HISS run on (001) monoclinic Sn2Si5 surface (C2/m, No. 12), 9.2 Å thick hydrogen-passivated film finished: valence band maximum below the vacuum level = 5.16 eV
HSE run on CsRbTlSb (Imm2), (010) surface, 12.4 Å film finished: valence band maximum below the vacuum level = 2.03 eV
TASK run on (101) tetragonal zirconium germanate surface (I41/a, No. 88), 4.4 Å thick film finished: valence band maximum below the vacuum level = 7.22 eV
GAM run on AuYSrSe3, (010) slab, thickness ≈ 8 Å, indices referred to the ordered cell, Te substituted for the outermost Se finished: valence band maximum below the vacuum level = 4.96 eV